Computed values

GaEt3 adsorbed on Si(111), with one H on each top Si atom, coverage 0.87 per nm², intact by r2SCAN+rVV10 (remark: not checked against measurements) → adsorbate binding energy Eb (more negative = stronger binding) -0.53 eV
InAs, point defect B_As, defects of charge -2 at 1 × 10²⁰ cm⁻³, no scattering by free electrons or holes by PBEsol (partly with r2SCAN force constants) + T-matrix and Boltzmann transport (remark: the same calculation in r2SCAN missed its lab check on dopants that give free carriers; the host's gap nearly or wholly closes in this functional) → phonon thermal conductivity at 300 K with the defect's mass mismatch but unchanged force constants 18.5 W m-1 K-1
clean (111) surface of copper, Si atom (bonded to 2 Cl, and to 3 Cu of the surface) of intact adsorbed SiCl2, adsorption density 1.14 nm⁻² by r2SCAN+rVV10 (remark: at best metastable, as a reacted form is lower) → internuclear distance of the silicon-chlorine bond 2.08 Å, smallest r(Si–Cu) to a substrate atom 2.27 Å, max. Si-Cu bond length (adsorbate-substrate) 2.78 Å, z − z(top heavy atom of the adsorbate-free surface) 1.8 Å
gaseous NbS2, name: niobium disulfide by r2SCAN-D4//ωB97X-D3(BJ) (remark: not checked against measurements) → vertical IP 7.97 eV, adiabatic ionisation potential (AIP) 7.98 eV, vertical electron affinity (VEA) 1.95 eV, adiabatic electron affinity (EA_a) 2.18 eV, anion vertical detachment energy 2.40 eV